Computed values

HSE06 predicts that the (11-20) facet of NPdTi2 (No. 194) (film thickness 7.4 Å) has an electron work function of 3.43 eV.
LDA gives ordered K2LiAl0.5Ga0.5P2 (No. 23) an average volume per atom of 21.6 Å³/atom.